Calculated properties

Task: estimate the r2SCAN+rVV10 result for AlTa₃Te₄W [Ima2] (no spin).
Answer: E_f -0.33 eV per atom

Q: What does r2SCAN+rVV10 give for AcLiSe₂ [P3m1]?
A: The E_f is -1.92 eV per atom.

Q: What does r2SCAN give for Rh3Si [Pnma]?
A: The E_f is -0.53 eV per atom.

Task: estimate the r2SCAN result for AsFe₂Mn [Cmcm].
Answer: E_f -0.13 eV per atom

Task: estimate the r2SCAN+rVV10 result for Ge2SiO6 [Cmc21].
Answer: E_f -2.16 eV per atom

Task: estimate the r2SCAN result for B₂HfMo [Amm2].
Answer: E_f -0.77 eV per atom

Task: estimate the HSEsol result for Hg₂MoSe₂ [R3m].
Answer: E_f -0.44 eV per atom

Task: estimate the rev-vdW-DF2 result for Cl₄GaHg [P1̄].
Answer: E_f -1.06 eV per atom

Task: estimate the HSE06 result for MnNaP [P4/nmm].
Answer: E_f -0.68 eV per atom

Task: estimate the r2SCAN+rVV10 result for rock-salt SrTe.
Answer: E_f -2.04 eV per atom

Q: What does HSE06 give for RbLuTa2O7 [I-4m2]?
A: The E_f is -2.98 eV per atom.

Task: estimate the PBE result for EuGa2 [P63/mmc].
Answer: E_f -0.58 eV per atom

Q: What does r2SCAN+rVV10 give for PbSc₂Se₄ [Cmcm]?
A: The E_f is -1.58 eV per atom.

Task: estimate the r2SCAN result for K₂Mn₃S₄ [Ibam].
Answer: E_f -1.20 eV per atom

Q: What does r2SCAN give for Mn₅P₂Se₂ [Pccm]?
A: The E_f is -0.70 eV per atom.

Task: estimate the r2SCAN+rVV10 result for CFLaN₂ [Cmcm].
Answer: E_f -1.94 eV per atom